Computed values

- LaYCu2S4 (space group P-3m1), +1.5% biaxial strain in the (11-20) plane, other dimensions held: r2SCAN lowest zone-center optical phonon frequency (negative if imaginary) 15.77 cm-1, mean clamped-ion dielectric constant 5.026, isotropically averaged refractive index n(λ → ∞) 2.242
- ScSF (space group #129), constrained to the YSF lattice: PBEsol lowest zone-center optical phonon frequency (negative if imaginary) 42.05 cm-1
- KNa₂Cu₃P₂ (space group #166): r2SCAN lowest zone-center optical phonon frequency (negative if imaginary) 106.4 cm-1
- In₃NAs₂ (space group #156), +2% biaxial strain parallel to (10-10): PBEsol lowest zone-center optical phonon frequency (negative if imaginary) 36.51 cm-1
- Pd₂InF₈ (space group #12), ε_[010] = +1%, uniaxial: PET-MAD-S 1.6 (machine-learned potential) lowest zone-center optical phonon frequency (negative if imaginary) 70.35 cm-1
- InScO₃ (space group #161): PBEsol lowest zone-center optical phonon frequency (negative if imaginary) 140.8 cm-1, mean clamped-ion dielectric constant 4.800, mean linear expansion coefficient α at 300 K 6.294 ppm/°C, in-plane (⊥ c) coefficient of linear thermal expansion at 300 K 6.011 ppm/°C, c-axis coefficient of thermal expansion (CTE) at 300 K 6.859 ppm/°C, mode-averaged Grüneisen parameter at T = 300 K 1.211
- BaSrPt₂Ge₆ (space group #38), ε_[001] = -0.5%, uniaxial: r2SCAN lowest zone-center optical phonon frequency (negative if imaginary) 82.31 cm-1
- Ti₂Sn₃C₅ (space group #156): r2SCAN lowest zone-center optical phonon frequency (negative if imaginary) 72.72 cm-1, lattice thermal conductivity at 300 K, averaged over x, y and z 59.04 W/m-K, κ_ph(300 K) perpendicular to the c axis 74.99 W/m-K, mean phonon thermal conductivity κ_ph at 300 K, excluding phonon-isotope scattering 73.54 W/m-K
- PbRe₂O₆ (space group #162): PBEsol (remark: doubtful) lowest zone-center optical phonon frequency (negative if imaginary) 70.24 cm-1
- HfNb₂ (space group #65): PBEsol lowest zone-center optical phonon frequency (negative if imaginary) 75.23 cm-1
- CsCl-type RhIn (space group Pm-3m), -3% biaxial strain in the (001) plane, other dimensions held: PBEsol lowest zone-center optical phonon frequency (negative if imaginary) 204.6 cm-1
- LaInSi₂ (space group #164), -3% biaxial strain parallel to (11-20): r2SCAN lowest zone-center optical phonon frequency (negative if imaginary) 62.66 cm-1
- CoTeI (space group Pmmn), +2.4% uniaxial strain along [100], other dimensions held: rVV10 lowest zone-center optical phonon frequency (negative if imaginary) 50.93 cm-1
- In₃Al₄P₇ (space group #160): PBEsol lowest zone-center optical phonon frequency (negative if imaginary) 36.72 cm-1
- AgCuZnSnSe4 (space group I-4): PET-OMat-S (machine-learned potential) lowest zone-center optical phonon frequency (negative if imaginary) 40.75 cm-1
- CuAsN₂ (space group #122): PET-OMAD-S (machine-learned potential) lowest zone-center optical phonon frequency (negative if imaginary) 90.23 cm-1, lattice thermal conductivity at 300 K, averaged over x, y and z 6.119 W/m-K, κ_ph(300 K) perpendicular to the c axis 5.574 W/m-K, κ_ph ∥ c at 300 K 7.209 W/m-K, mean phonon thermal conductivity κ_ph at 300 K, excluding phonon-isotope scattering 6.150 W/m-K
- AgZnAsO₄ (space group #82), +1.5% biaxial strain parallel to (001): r2SCAN lowest zone-center optical phonon frequency (negative if imaginary) 56.50 cm-1, mean clamped-ion dielectric constant 3.470, isotropically averaged refractive index n(λ → ∞) 1.863, extraordinary minus ordinary refractive index -0.062
- tellurium disulfide (TeS₂) (space group #166), -1% biaxial strain parallel to (0001): LDA lowest zone-center optical phonon frequency (negative if imaginary) 122.5 cm-1
- Gd₆TeO₁₂ (space group #148): r2SCAN lowest zone-center optical phonon frequency (negative if imaginary) 88.52 cm-1
- In₃BSbAs₃ (space group #160): PBEsol lowest zone-center optical phonon frequency (negative if imaginary) 33.61 cm-1
- Zr2As (space group I4/mmm), +2% uniaxial strain along [001], other dimensions held: HSE06 lowest zone-center optical phonon frequency (negative if imaginary) 97.88 cm-1
- ReO3-type titanous fluoride: r2SCAN lowest zone-center optical phonon frequency (negative if imaginary) 194.3 cm-1
- WMnNiAl (space group #216): PBEsol lowest zone-center optical phonon frequency (negative if imaginary) 181.5 cm-1
- ZrNbMn₂ (space group #123): r2SCAN lowest zone-center optical phonon frequency (negative if imaginary) 107.7 cm-1